DFT results

Cs2RbInBi2 (Ibam) / r2SCAN+rVV10 / field gradient Vzz (Cs): -7.84 ×10²¹ V/m² / field gradient's asymmetry (Cs): 0.53 / quadrupole coupling size (Cs): 0.650 MHz / highest NQR line (Cs): 0.135 MHz / field gradient Vzz (Rb): -5.53 ×10²¹ V/m² / field gradient's asymmetry (Rb): 0.64
K2RuBr2F4 (C2/m) / HSE06 / computed least direct gap: 1.95 eV
Au1 Ca1 Co1 P1 (No. 129) / r2SCAN / states at the Fermi level: 0.50 per eV per atom
Fe2Si (Pnma) / r2SCAN / volume: 11.4 Å³/atom
La5Sc (Cmmm) / r2SCAN / log moment slope with log volume: 3.32 / hydrostatic bulk modulus: 23.5 GPa
C24H32FeN8O4 (No. 2) / HSE06 / computed band gap: 3.22 eV
Ag5 Ga2 Sr1 (No. 71) / r2SCAN / states at the Fermi level per eV per atom of its element (Sr 4d): 0.54 / states at the Fermi level per eV per atom of its element (Ag 4d): 0.064 / states at the Fermi level per eV per atom of its element (Ga 4s): 0.062 / states at the Fermi level per eV per atom of its element (Ga 4p): 0.73
BaAg2ZnGa (Imm2) / r2SCAN / reflectance (450 nm): 65 % / reflectance (550 nm): 69 % / reflectance (633 nm): 66 % / reflectance (650 nm): 66 %